When single-layer Ga2S3 with an α-In2Se3-type structure (at -4% biaxial strain, in a form with sixfold metals and the middle anion centred (AbCaB), on the polar form's lattice) is calculated with r2SCAN+rVV10 (remark: not checked against measurements), the energy relative to the polar form is 253.13 meV per 5-atom cell.
When single-layer In2S3 with an α-In2Se3-type structure (at +2% biaxial strain, in a form that is polar, but stacked as AbBaC, on the polar form's lattice) is calculated with PBEsol (remark: not checked against measurements), the energy relative to the polar form is 4.42 meV per 5-atom cell.
When single-layer Ga2Se3 with an α-In2Se3-type structure (at -4% biaxial strain, in a form with sixfold metals and the middle anion moved along a lattice vector, on the polar form's lattice) is calculated with r2SCAN+rVV10 (remark: not checked against measurements), the energy relative to the polar form is 102.61 meV per 5-atom cell.
We ran LDA on an α-In2Se3-type monolayer of In2Se3 (at +2% biaxial strain, in a form with sixfold metals and the middle anion moved along a lattice vector, on the polar form's lattice) (remark: not checked against measurements) and found that its energy relative to the polar form is 33.32 meV per 5-atom cell.